Calculated properties

Calculations on HfPt2Cu (space group Pmmn) with r2SCAN meta-GGA yield a unscreened plasma energy of free electrons of 5.21 eV, a least unscreened plasma energy over polarisations of 3.89 eV, a lowest plasmon of 12.73 eV, a sunlight absorbed by an opaque piece of 44 %, a daylight through a 10 nm film of 22 % and a width of hyperbolic range of 0.00 eV.
Calculations on CuSbBO5 (space group C2/c) with r2SCAN+U yield a sizes of spin moments (with spin-orbit coupling, Cu) of 0.69 μB.
Calculations on Nb₄CTe₅ (space group C2/m, monoclinic) with r2SCAN meta-GGA yield a colour CIELAB (L*) of 71, a colour CIELAB (a*) of 0.00, a colour CIELAB (b*) of 1 and a colour CIELAB (C*) of 1.
With r2SCAN meta-GGA, we obtain for YHfGa₆ (space group P4/mmm, tetragonal) a states at the Fermi level of 0.26 per eV per atom.
Calculations on Ca₃RuN₃ (space group Cmcm, orthorhombic) with r2SCAN meta-GGA yield a volume of 15.6 Å³/atom.
Calculations on Nb₂FeCo₃ (space group P6₃/mmc, hexagonal) with r2SCAN meta-GGA yield a largest spin moment within a sphere of 2.73 μB and a best other order less best altermagnet of -109 meV per magnetic atom.
With r2SCAN+U shifted to the HSE06 gap, we obtain for BaCaMnF₇ (space group P2₁/c, monoclinic) a refractive index at 589 nm (at 24° from a) of 1.49, a refractive index at 589 nm (along b) of 1.55 and a refractive index at 589 nm (at 28° from c) of 1.57.
With r2SCAN meta-GGA, we obtain for LaNi₂In₅ (space group Immm, orthorhombic) an interband ε2 (3 eV) of 18 and an interband ε2 (5 eV) of 8.4.